## hexagonal GaInO₃ [P6₃/mmc], N_O, crystallographic site 2b, atomic coordinates (0, 0, 0.25)
HSE06 results
photoluminescence linewidth at room temperature for recombination of a valence-band hole with the defect in charge state -1: 0.72 eV

## chalcopyrite GaCuTe₂, Si_Ga
r²SCAN+rVV10 with HSE06 band edges results
remark: further charges may be stable
(-1/+1) CTL above the VBM: 1.04 eV
(-1/+1) CTL below the CBM: 0.36 eV

## HfZrO4 [Pc], Al on Hf's site next to W on Hf's site, an ordered alloy
HSE06 results
binding energy E_b (Al_Hf (q = 0) + W_Hf (q = +2) ⇌ (Al_Hf–W_Hf) (q = +2), positive means attraction): 0.47 eV
binding energy E_b (Al_Hf (q = -1) + W_Hf (q = +2) ⇌ (Al_Hf–W_Hf) (q = +1), positive means attraction): 0.75 eV
binding energy E_b (Al_Hf (q = -1) + W_Hf (q = +1) ⇌ (Al_Hf–W_Hf) (q = 0), positive means attraction): 0.46 eV
binding energy E_b (Al_Hf (q = -1) + W_Hf (q = 0) ⇌ (Al_Hf–W_Hf) (q = -1), positive means attraction): 0.05 eV
binding energy E_b (Al_Hf (q = -1) + W_Hf (q = -1) ⇌ (Al_Hf–W_Hf) (q = -2), positive means attraction): 0.09 eV

## GaBi₃S₆ [Cmc2₁], Fe_Ga
r²SCAN+rVV10 with HSE06 band edges results
remark: further charges may be stable
ZPL energy for hole capture by the -1 charge state: 1.60 eV
lattice reorganization energy λ (h⁺ capture, initial q = -1): 0.26 eV
mean phonon energy of the q → q + 1 hole-capture transition with q = -1: 25 meV
lower-bound Huang-Rhys factor for capture of a hole by the defect with charge -1: 10.3
classical barrier height E_b for nonradiative h⁺ capture at q = -1: 1.73 eV
PL peak position for radiative hole capture by the -1 charge state: 1.34 eV

## RhSbS3 [P21/m]
HSE06 results
theoretical energy band gap of an isolated layer: 1.06 eV

## Hf₂ON₂ [P1], Nᵢ
r²SCAN with HSE06 band edges results
remark: further charges may be stable
no. of unpaired e⁻ (charge +3): 0.00
no. of unpaired e⁻ (charge +2): 1
no. of unpaired e⁻ (charge +1): 0.00
no. of unpaired e⁻ (charge 0): 1
no. of unpaired e⁻ (charge -1): 0.00
no. of unpaired e⁻ (charge -3): 0.00

## metavariscite-type InPO₄·2H₂O(11-1), half a layer of H termination above H (out of O₂H), 2 O (out of O₂H), half a layer of H and 3 O, from the bulk band edges
r2SCAN results
IP: 7.94 eV

## WMgCa₂O₆ [P2₁/c], F_O, site multiplicity 4, Wyckoff letter e, coordinates 0.26 0.72 0.45
r²SCAN with HSE06 band edges results
remark: further charges may be stable
(0/+1) CTL above the VBM: 3.79 eV
(0/+1) CTL below the CBM: 1.05 eV

## trigonal SbI₃, Zr_Sb
r²SCAN+rVV10 with HSE06 band edges results
no. of unpaired e⁻ (charge +1): 0.00
no. of unpaired e⁻ (charge 0): 1
no. of unpaired e⁻ (charge -1): 0.00
no. of unpaired e⁻ (charge -2): 1

## InZnAgTe₃(112) [Cm], InZnAgTe3 termination above InZnAgTe3
r²SCAN+rVV10 results
averaged surface energy E_surf: 0.41 J/m²
mean direction-averaged surface stress (tensile positive): 0.4 N/m

## A15 Zr3Sn [Pm-3n], (211) surface, ending in Zr over ZrSn
r2SCAN results
perpendicular relaxation of the outermost zirconium atoms away from the slab's central plane: -0.24 angstrom

## Al5C3N [P63/mmc], P on C's site, site 2a at 0 0 0
r²SCAN with HSE06 band edges results
(0/+1) CTL above the VBM: 2.30 eV
(0/+1) CTL below the CBM: 0.02 eV

## Mg2VO4 [I41/amd], neutral Mg vacancy, Mg-rich
r²SCAN+U results
ΔM_net: -2 μ_B

## wolframite-type TaScO₄, Mg_Sc
r²SCAN with HSE06 band edges results
remark: further charges may be stable
(0/+3) CTL above the VBM: 0.56 eV
(0/+3) CTL below the CBM: 5.24 eV
(-1/0) CTL above the VBM: 1.03 eV
(-1/0) CTL below the CBM: 4.77 eV

## Sr₂PtO₈H₈(100) [P2₁/c], H termination above O, H and O
r2SCAN results
direction-averaged surface stress (tensile positive): 0.4 N/m

## Pd₃B(0001) [P6₃22], B termination above 3 Pd
r2SCAN results
electron work function: 4.88 eV

## Sr₃ScB₃O₉ [R-3], V_O (q = 0), 18f (0.03, 0.88, 0.14), under oxygen-rich growth conditions
r2SCAN results
defect formation energy: 6.62 eV

## MgDy₂Ge₂(001) [P4/mbm], 2 Dy termination above MgGe₂
r2SCAN results
electron work function: 3.53 eV

## trirutile-type Li₂GeF₆, S_F, 8j, frac. coords. 0.31 0.31 0.35
r²SCAN with HSE06 band edges results
remark: further charges may be stable
photoluminescence linewidth at room temperature for recombination of a valence-band hole with the defect in charge state -1: 0.77 eV

## Hg₂P₂Se₆ [C2/c], Br_Se, 8f (0.21, 0.11, 0.16)
r²SCAN+rVV10 with HSE06 band edges results
(-1/+1) CTL above the VBM: 1.16 eV
(-1/+1) CTL below the CBM: 0.73 eV

## AuCoF₆(010) [P-1], F termination above F and F
r²SCAN+U+rVV10 results
surface energy γ: 0.22 J/m²

## AlInSe₃ [Cmc2₁]
r²SCAN+rVV10 results
E_exf: 15.8 meV/Å^2
exfoliation energy: 40 meV/atom
monolayer ionization energy: 6.57 eV
electron affinity of an isolated layer: 4.67 eV

## La4As2O3S6 [Iba2], (100) surface, ending in As (out of AsS) over S, S, S (out of AsS) and La, from the bulk band edges
HSE06 results
electron affinity (EA): 2.71 eV

## Nb₄TiS₈(10-10) [P6₃/mmc], half a layer of Nb termination above 2 S, 2 S, TiNb₂, 2 S, 2 S, 2 Nb and 2 S
r2SCAN results
on-site magnetic moment μ of the outermost Ti atoms: 0.12 μ_B